First-principles data

## HfTi₂B₄ (Immm)
r²SCAN results
cell volume per atom: 10 Å3/atom

## RbFe₂O₄ (I4̄)
r²SCAN results
cell volume per atom: 17 Å3/atom

## CaCu4As2 (R-3m)
r2SCAN+rVV10 results
cell volume per atom: 16 Å3/atom

## LiLaZnAs₂ (P3m1)
r2SCAN+rVV10 results
cell volume per atom: 22 Å3/atom

## Ca₄BiBr₅ (Cmmm)
r2SCAN+rVV10 results
cell volume per atom: 33 Å3/atom

## La₂AlGe₂ (Amm2)
r²SCAN results
cell volume per atom: 25 Å3/atom

## Rh2MnSi (Fm-3m)
r²SCAN results
cell volume per atom: 13 Å3/atom

## Mg₄Co₂GeO₈ (P3m1)
r2SCAN+U results
cell volume per atom: 10 Å3/atom